{"formula": "Si(001)-(2×1):H surface with SB steps of the rebonded type, bare only at the reaction site", "case": "reaction BH3(g) → BH2* + H* (dissociative adsorption) at the two atoms of the upper terrace's last dimer (bare Si and bare Si), 4.73 nm² slab cell", "xc": "rev-vdW-DF2//r²SCAN+rVV10", "remark": "r2SCAN+rVV10 missed its lab check on barriers", "activation barrier (from the adsorbed state) [eV]": 0.07, "transition-state energy (relative to the separated reactants) [eV]": -1.96, "reverse barrier [eV]": 0.04}
{"formula": "α-quartz SiO2(0001) with 9.7 geminal silanols per nm²", "case": "etch step (*O)2SiF2 + HCl(g) → (*O)SiClF2 + *OH (HCl breaking the Si-O back bond), 1.44 nm² cell", "xc": "ωB97M-V//r²SCAN+rVV10", "remark": "r2SCAN+rVV10 missed its lab check on barriers; a higher saddle may lie on the way; the saddle covers only a later part of the step", "activation barrier (from the adsorbed state) [eV]": 1.67, "transition-state energy (relative to the separated reactants) [eV]": 1.19}